First-principles data

Formula & Case & Functional & Remark & Activation energy relative to the separately adsorbed reactants [eV] \\
\hline
reaction Rh(MeCp)(chd)* + O* → Rh(cyclo[C(CH2)CHCHCHCH])(chd)* + OH* on Rh(211) precovered with 7.9 O per nm² & 1.78 nm² cell, chd: 1,3-cyclohexadiene & r²SCAN+rVV10//rev-vdW-DF2 & the same calculation in rev-vdW-DF2 missed its lab check on clean surfaces' barriers; the layer rearranges into a higher form than its reference, and a lower one may exist; an adsorbate's ring lies on the surface, and has nearly left its metal; the slab's lower magnetic state isn't used & 0.79 \\